Computed values

formula  system  method  remark  ΔVL on adsorption with respect to the adsorbate-free substrate [eV]
amorphous SiO2 after drying, with 1.4 free OH/nm² and exposed, strained Si centers  reacted Si(OEt)4 (split into C6H15O3Si (on O) and C2H5O (on Si)), adsorbed at a surface density of 0.69 × 10¹⁴ per cm²  r2SCAN on r2SCAN+rVV10 geometries  one small patch, and a learned potential made the glass; the surface is metastable, as it has a lower form; other products may be lower  -0.72
hydroxylated (0001) surface of wurtzite ZnO with 5.6 bridging OH groups per nm²  adsorbed product of the step O-H* + HfCl4 → O-HfCl3* + HCl, adsorbed at a surface density of 0.92 × 10¹⁴ per cm²  r2SCAN on r2SCAN+rVV10 geometries  the slab has an unscreened polarization field; the product may have lower forms  2.44
(NH2 + H)/Si(100)-(2×1) (one pair per dimer, all NH2 on one side of the row)  reacted ClF3 (split into Cl (on Si) and 3 × F (on Si)), adsorbed at a surface density of 0.85 × 10¹⁴ per cm²  r2SCAN on r2SCAN+rVV10 geometries  other products may be lower  0.29
a-Si3N4 with 4.3 NH2/nm² and 4.3 NH/nm²  intact adsorbed BF3, adsorbed at a surface density of 0.86 × 10¹⁴ per cm²  r2SCAN on r2SCAN+rVV10 geometries  one small patch, and a learned potential made the glass; the surface is metastable, as it has a lower form  0.91